DFT results

Calculations on Si(100)-(2×1) with one OH and one H on each dimer (OH all on the same side of the row) and adsorbed H2 (non-dissociative adsorption, θ = 0.85 nm⁻²) with RPBE-D3//r²SCAN+rVV10 (remark: not checked against measurements) yield an E_ads (negative for stable adsorption) of -0.09 eV.
With RPBE-D3//r²SCAN+rVV10, we obtain for SiHCl3 adsorbed on α-cristobalite SiO2(101) with 4.9 × 10¹⁴ single silanols per cm² (non-dissociative adsorption, θ = 0.61 nm⁻²) (remark: the same calculation in r2SCAN+rVV10 missed its lab check) an E_ads (negative for stable adsorption) of -0.38 eV.
With RPBE-D3//r²SCAN+rVV10, we obtain for aniline adsorbed on amorphous HfO2 with 6.7 F per nm² (non-dissociative adsorption, θ = 0.84 nm⁻²) (remark: not checked against measurements; one small patch, and a learned potential made the glass; the surface is metastable, as it has a lower form) an E_ads (negative for stable adsorption) of -1.31 eV.